Calculated properties

1. Mo₃SnTe₈ (space group Pm, monoclinic), 2D sheet, 2L: DFT-LDA density of states within about 0.2 eV of the Fermi level 0.470 states/eV per atom
2. HfMoN₂(112̄0) slab (space group P6̄m2, hexagonal), 8.9 Å thick film: DFT (PBEsol) density of states within about 0.2 eV of the Fermi level 0.613 states/eV per atom
3. TaSi₂ (tantalum disilicide), thin film exposing the (0001) face, ~9 Å thick, outermost Si replaced by Al: revPBE density of states within about 0.2 eV of the Fermi level 0.539 states/eV per atom
4. La₂Ni₂In(100) slab (space group P4/mbm, tetragonal), 11.3 Å thick film: DFT (PBE) density of states within about 0.2 eV of the Fermi level 0.783 states/eV per atom